compound & symmetry & system & method & remark & result \\
\hline
Ta at the fcc Ir Σ5 (310)[001] symmetric tilt GB & - & one impurity atom per 0.94 nm² & r2SCAN meta-GGA & only its sign was checked against measurements & Rice-Wang change in cleavage work per impurity atom (negative when embrittling), impurity at its minimum-energy site on either cleaved surface 0.03 eV; change in ideal work of separation per area, solute in its most stable free-surface site on either side 0.01 J/m2 \\
the reaction HCHO* → HCO* + H* on Ru(0001) precovered with 5.9 C2H5 per nm² & - & 1.02 nm² cell & harmonic transition-state theory on r2SCAN+rVV10//rev-vdW-DF2 & the same calculation in rev-vdW-DF2 missed its lab check on clean surfaces' barriers & log10 of the forward rate constant in s⁻¹ at 200 °C 13.0; log10 of the forward rate constant in s⁻¹ at 300 °C 13.1; log10 of the forward rate constant in s⁻¹ at 400 °C 13.1 \\
InP & - & Tc(In) center, ground-state structure at each charge state q & DD-r2SCAN & - & one third of the trace of the isotropic elastic dipole tensor, Tr(P)/3, in the 0 charge state (positive if the defect expands the lattice) -6.8 eV \\
vapor-phase reaction of the amidinate Ir(Me-amd)(CO)2 with CH3OH yielding IrH(Me-amd)(CH3O)(CO)2 & - & Me-amd: N,N'-dimethylacetamidinate & transition-state theory with Eckart tunneling on r2SCAN-D4//ωB97X-D3(BJ) & the same calculation in ωB97M-V missed its lab check on rates; may be far slower at low pressure & log₁₀ of the rate coefficient in cm³ molecule⁻¹ s⁻¹ at 100 °C in the high-pressure limit -31.9; log₁₀ of the rate coefficient in cm³ molecule⁻¹ s⁻¹ at 200 °C in the high-pressure limit -28.4; log₁₀ of the rate coefficient in cm³ molecule⁻¹ s⁻¹ at 300 °C in the high-pressure limit -26.0; log₁₀ of the rate coefficient in cm³ molecule⁻¹ s⁻¹ at 400 °C in the high-pressure limit -24.3 \\
acid ionization of [Cr(C2H8N2)(H2O)4]³⁺ in water to H⁺ and the conjugate base [Cr(C2H8N2)(OH)(H2O)3]²⁺ & - & ligand, in any protonation state: ethylenediamine & r2SCAN-D4/SMD//B3LYP-D4 with 12 explicit outer waters & the same calculation in ωB97M-V/SMD missed its lab check; the method's mean absolute error on like measurements is 2.6 log units & acid ionization constant (pK_a) at 25 °C -0.2 \\
GaN(1-100)–SiO2 interface structure & - & O atom (bonded to 1 Si at 1.60 Å and 1 Ga at 1.84 Å with an angle of 129°; 2.9 Å from the defect's centre; 1.0 Å into the amorphous SiO2 from the interface) at an N vacancy (charge -1; 0.6 Å into the GaN from the interface) in a stack & HSE06 ΔSCF & atoms' shifts narrowly missed their lab check; one small model of the interface & defect-induced shift in the O 1s binding energy of the same atom -0.74 eV \\
diamond (C) & - & Ge(C)-C(i) pair, charge +1, spin 1/2, about C1 symmetry, nucleus: Ge with 4 C at 1.78 to 1.82 Å, part of the defect, 2.38 Å from the atom with the most spin & DD-PBE0 on HSE06 geometries & - & ⁷³Ge NQCC (eQV_zz/h) -28.9 MHz; net spin within the atom's Voronoi cell 0.010 electrons \\
4H-SiC & P63mc & Al on Si's site next to Ge on Si's site, on the hexagonal site of Si and the hexagonal site of Si, net spin 1 μB at charge 0 and 0 μB at charge -1 & HSE06 hybrid DFT & the pair isn't bound at some charges & mass-weighted displacement ΔQ between charge states 0 and -1 0.46 amu^½ Å; ΔR_max between charge states 0 and -1 0.03 Å \\